anatase TiO2 (101) (bulk I41/amd, free-standing slab, 6 cation layers), 2×1 cell, bare, doped with 1 Be for Ti and 1 O vacancy per 39 Å² cell, dopants in the outermost cation layer / LDA on r2SCAN+rVV10 geometries (remark: the same calculation in r2SCAN+rVV10 missed its lab check) / segregation energy from the film's middle (negative if favorable): -0.960 eV per Be